First-principles data

When CsRbWF6 (P3m1) is calculated with HSE06 (remark: doubtful), the calculated VBM–CBM gap is 1.32 eV. We ran HSE06+D3(BJ) on Zn2SiGeSe6 (R3) (-0.75% uniaxial strain along [0001]) and found that its calculated VBM–CBM gap is 1.01 eV.